| formula | symmetry | system | method | adsorption energy of H on an anion [eV] |
|---|---|---|---|---|
| triclinic Ca₆VMo₅O₂₄(001) | No. 2 | on: anion | r²SCAN+U | -2.75 |
| orthorhombic AlTi₃O₈(201) | No. 59 | on: anion | r²SCAN+U | -2.85 |
| Sc6HfNb5O24 | P-1 | (2-11) surface, on: anion | r2SCAN | -2.94 |
| MgIn5Nb6O24 | P-1 | (2-11) surface, on: anion | r2SCAN | -2.91 |
| perovskite CaMnO₃(100) | No. 62 | on: anion | r²SCAN+U | -2.07 |
| rhombohedral Ba₃Ir₂O₉(0001) | No. 166 | on: anion | r2SCAN | -0.97 |
| monoclinic Y₂MgNiO₆(112̄) | No. 14 | on: anion, u: Ni 4 | r²SCAN+U with 4 eV on Ni | -2.71 |
| monoclinic AgSO₄(110) | No. 15 | on: anion | r2SCAN | -1.79 |
| TiV9O25 | P-1 | (001) surface, on: anion | r²SCAN+U | -2.99 |
| monoclinic CaFe₅O₉(100) | No. 14 | on: anion | r²SCAN+U | -2.05 |
| triclinic Sc₆TiNb₅O₂₄(21̄1) | No. 2 | on: anion | r2SCAN | -2.80 |
| orthorhombic Th₂CmO₆(031) | No. 71 | on: anion | r2SCAN | -2.15 |
| perovskite CaMoO₃(110) | - | - | r²SCAN+U | -0.34 |
| Nd8V7SiO32 | I222 | (120) surface, on: anion | r2SCAN | -2.98 |
| MgFe5O9 | P-1 | (1-21) surface, on: anion | r²SCAN+U | -2.00 |
| monoclinic Pb₂O₃(100) | No. 14 | - | r2SCAN | -1.13 |